Task: estimate the r2SCAN+rVV10 result for Ti2O3(TeO3) in P1.
Answer: formation energy -2.60 eV/atom

Task: estimate the DFT-r2SCAN result for ZrBeB in P6_3/mmc.
Answer: formation energy -0.63 eV/atom

Q: What does DFT-r2SCAN give for DyZnGa in P6_3/mmc?
A: The formation energy is -0.64 eV/atom.

Q: What does rev-vdW-DF2 give for Na6PdGe2S8 in P-1?
A: The formation energy is -0.88 eV/atom.